Simulation summary

According to DFT (r2SCAN), Mg2HgIn [No. 139] has a density of 6.99 g/cm³, an energy above competing phases of 24 meV/atom, a cohesive energy of 1.73 eV/atom and a states at Fermi level of 0.33 per eV per atom. According to r2SCAN+rVV10, Cs2MgGeCl6 [No. 225] has a density of 3.49 g/cm³, an energy above competing phases of 29 meV/atom and a cohesive energy of 3.48 eV/atom. At the DFT (r2SCAN) level, Na5SiP3 [No. 12] shows a density of 1.92 g/cm³, an energy above competing phases of 65 meV/atom and a cohesive energy of 2.73 eV/atom. According to r2SCAN+D4, Sb(TeO3)F [No. 4] has a density of 5.67 g/cm³ and an energy above competing phases of 14 meV/atom. According to DFT (r2SCAN), LaPtIn [No. 189] has a density of 10.35 g/cm³, an energy above competing phases of -62 meV/atom, a cohesive energy of 5.11 eV/atom and a states at Fermi level of 0.79 per eV per atom. At the DFT (r2SCAN) level, SrAl2O4 [No. 82] shows a density of 3.34 g/cm³ and a cohesive energy of 6.17 eV/atom. At the DFT (PBEsol) level, Ba4SnS4F4 [No. 121] shows a density of 4.57 g/cm³. At the DFT (r2SCAN) level, CaLuC4 [C2/m] shows a density of 5.18 g/cm³, a cohesive energy of 6.37 eV/atom and a states at Fermi level of 0.15 per eV per atom.